Simulation summary

When a silicon dopant on a palladium site in hexagonal PdTe (1 in 16) is calculated with HSE06 hybrid DFT, the substitution energy is 1.87 eV.